Simulation summary

Q: What does HSE give for SnGeSiO6 (P312) (-4.5% biaxial strain in the (0001) plane)?
A: The lowest optical phonon frequency at Γ (imaginary shown as negative) is 235.2 cm⁻¹.

Task: estimate the rev-vdW-DF2 result for ZrS2 (R-3m) (+3% biaxial strain in the (0001) plane, other dimensions held).
Answer: elastic strain energy 18.45 meV per atom and half-trace of the in-plane stress tensor (compression negative) 4.163 GPa

Task: estimate the DD-RSH-CAM+SOC result for Cs2WO2S2 (C2/c).
Answer: calculated E_gap 5.08 eV

Q: What does r²SCAN give for Ba3SiO (Imma)?
A: The maximum first-shell O–neighbour separation r_max is 2.760 Å.